{"formula": "tetragonal Mo-Cr compound MoCr7", "sg": "No. 139", "case": "at 6 GPa", "xc": "r2SCAN meta-GGA", "elastic stiffness coefficient c33 [GPa]": 553.7, "elastic stiffness coefficient c44 [GPa]": 110.4, "VRH Poisson's ratio": 0.300, "longitudinal wave velocity of the polycrystalline aggregate [km/s]": 7.672, "transverse sound velocity vt of the polycrystalline aggregate [km/s]": 4.103, "θD^el [K]": 601.5}
{"formula": "trigonal lead rhodium sulfide (PbRh2S6)", "sg": "No. 162", "xc": "DFT (PBEsol)", "elastic stiffness coefficient c33 [GPa]": 104.6, "elastic stiffness coefficient c44 [GPa]": 36.37, "VRH Poisson's ratio": 0.349, "longitudinal wave velocity of the polycrystalline aggregate [km/s]": 4.668, "transverse sound velocity vt of the polycrystalline aggregate [km/s]": 2.250, "θD^el [K]": 283.6}
{"formula": "tetragonal sodium gold zirconium telluride (NaAu3ZrTe4)", "sg": "No. 111", "xc": "DFT (PBEsol)", "elastic stiffness coefficient c33 [GPa]": 66.36, "elastic stiffness coefficient c44 [GPa]": 2.84, "VRH Poisson's ratio": 0.418}
{"formula": "tetragonal Y-Cr-Rh compound YCrRh6", "sg": "No. 123", "xc": "HSE06 hybrid DFT", "elastic stiffness coefficient c33 [GPa]": 335.4, "elastic stiffness coefficient c44 [GPa]": 134.4, "VRH Poisson's ratio": 0.268, "longitudinal wave velocity of the polycrystalline aggregate [km/s]": 5.934, "transverse sound velocity vt of the polycrystalline aggregate [km/s]": 3.342, "θD^el [K]": 454.6}
{"formula": "tetragonal plutonium germanide (Pu3Ge)", "sg": "No. 99", "xc": "DFT (PBEsol)", "elastic stiffness coefficient c33 [GPa]": 89.66, "elastic stiffness coefficient c44 [GPa]": 64.43, "largest on-site spin moment [Bohr magnetons]": 4.612, "VRH Poisson's ratio": 0.247, "longitudinal wave velocity of the polycrystalline aggregate [km/s]": 2.750, "transverse sound velocity vt of the polycrystalline aggregate [km/s]": 1.595}
{"formula": "rhombohedral lithium calcium magnesium chloride (Li2CaMgCl6)", "sg": "No. 146", "xc": "r2SCAN meta-GGA", "elastic stiffness coefficient c33 [GPa]": 58.75, "elastic stiffness coefficient c44 [GPa]": 18.66, "VRH Poisson's ratio": 0.287, "longitudinal wave velocity of the polycrystalline aggregate [km/s]": 5.061, "transverse sound velocity vt of the polycrystalline aggregate [km/s]": 2.767, "θD^el [K]": 329.6}
{"formula": "rutile-type WO2", "xc": "DFT-LDA", "elastic stiffness coefficient c33 [GPa]": 568.8, "elastic stiffness coefficient c44 [GPa]": 159.4, "VRH Poisson's ratio": 0.296}
{"formula": "trigonal CaTiSeO6", "sg": "No. 149", "case": "on the lattice of CaGeSeO6", "xc": "r2SCAN meta-GGA", "elastic stiffness coefficient c33 [GPa]": 157.1, "elastic stiffness coefficient c44 [GPa]": 51.91, "VRH Poisson's ratio": 0.320, "longitudinal wave velocity of the polycrystalline aggregate [km/s]": 7.248, "transverse sound velocity vt of the polycrystalline aggregate [km/s]": 3.731, "θD^el [K]": 548.5}
{"formula": "RbNbO3", "sg": "R3m", "case": "on the lattice of KNbO3", "xc": "DFT (PBEsol)", "elastic stiffness coefficient c33 [GPa]": 280.1, "elastic stiffness coefficient c44 [GPa]": 44.80, "VRH Poisson's ratio": 0.335, "longitudinal wave velocity of the polycrystalline aggregate [km/s]": 6.318, "transverse sound velocity vt of the polycrystalline aggregate [km/s]": 3.149, "θD^el [K]": 449.5}
{"formula": "tetragonal Sc-Fe-Al-Sn compound Sc2FeAl4Sn2", "sg": "No. 139", "xc": "HSEsol", "elastic stiffness coefficient c33 [GPa]": 190.7, "elastic stiffness coefficient c44 [GPa]": 28.84, "VRH Poisson's ratio": 0.282, "longitudinal wave velocity of the polycrystalline aggregate [km/s]": 5.718, "transverse sound velocity vt of the polycrystalline aggregate [km/s]": 3.148, "θD^el [K]": 396.4}
{"formula": "tetragonal Ta-W-Nb compound TaW6Nb", "sg": "No. 123", "xc": "DFT (PBEsol)", "elastic stiffness coefficient c33 [GPa]": 498.3, "elastic stiffness coefficient c44 [GPa]": 109.9, "VRH Poisson's ratio": 0.309, "longitudinal wave velocity of the polycrystalline aggregate [km/s]": 5.086, "transverse sound velocity vt of the polycrystalline aggregate [km/s]": 2.673, "θD^el [K]": 352.8}
{"formula": "Cs2CuBiCl6", "sg": "I4/mmm", "case": "on the lattice of Cs2CuAuCl6", "xc": "GAM", "elastic stiffness coefficient c33 [GPa]": 24.26, "elastic stiffness coefficient c44 [GPa]": 9.42, "VRH Poisson's ratio": 0.414, "longitudinal wave velocity of the polycrystalline aggregate [km/s]": 2.783, "transverse sound velocity vt of the polycrystalline aggregate [km/s]": 1.067, "θD^el [K]": 114.8}